Computed values

NbRhIr2 [P4/mmm], (111) surface by DFT-r2SCAN -> E_vac − EF 5.15 eV